LiGaSi2N4 (Pc, No. 7) by r2SCAN → ε∞ (r2SCAN) 4.37
BaCd2P2 (P-3m1, No. 164) by r2SCAN → ε∞ (r2SCAN) 10.14
Tl2Ba3I8 (P1, No. 1) by r2SCAN → ε∞ (r2SCAN) 4.32
Cd2ZnTeO6 (R3, No. 146) by r2SCAN → ε∞ (r2SCAN) 4.29
In2AsSeBr (Pmn21, No. 31) by r2SCAN → ε∞ (r2SCAN) 6.03
CdCl2 (R-3m, No. 166) by r2SCAN → ε∞ (r2SCAN) 3.30
LiCaBi (Pnma, No. 62) by r2SCAN → ε∞ (r2SCAN) 10.52
Li2CaO2 (P-3m1, No. 164) by r2SCAN → ε∞ (r2SCAN) 3.14
PbS (Cmcm) by r2SCAN → ε∞ (r2SCAN) 12.10 [expt.: PbS (rock-salt, Fm-3m): electronic permittivity = 18.4]
ZrNF (P21/c, No. 14) by r2SCAN → ε∞ (r2SCAN) 5.60
NaAgO (I4/mmm, No. 139) by r2SCAN → ε∞ (r2SCAN) 4.34
Rh2O3(II) by r2SCAN → ε∞ (r2SCAN) 14.81
wurtzite ZnO (P63mc) by r2SCAN → ε∞ (r2SCAN) 4.39 [expt.: electronic permittivity = 3.7 (wurtzite, 298 K)]
KBaNbO4 (Pnma, No. 62) by r2SCAN → ε∞ (r2SCAN) 3.07
Ca2H3I (P-3m1, No. 164) by r2SCAN → ε∞ (r2SCAN) 4.79
NaNbSiO5 (Cc, No. 9) by r2SCAN → ε∞ (r2SCAN) 3.69
PbB2O3F2 (P31m) by r2SCAN → ε∞ (r2SCAN) 3.28
LiClF2 (R-3m, No. 166) by r2SCAN → ε∞ (r2SCAN) 2.59
ordered Sn0.5Ge0.5Se (Pmc21, No. 26) by r2SCAN → ε∞ (r2SCAN) 14.24
KSbBr4 (Pnna, No. 52) by r2SCAN → ε∞ (r2SCAN) 3.89
LuYAl2O6 (Pmc21, No. 26) by r2SCAN → ε∞ (r2SCAN) 3.83
Na2CaSiO4 (P213) by r2SCAN → ε∞ (r2SCAN) 2.68
Cu3Ga3SiSe8 (P-4, No. 81) by r2SCAN → ε∞ (r2SCAN) 8.33
Sr3O2(O2) (Cm, No. 8) by r2SCAN → ε∞ (r2SCAN) 3.40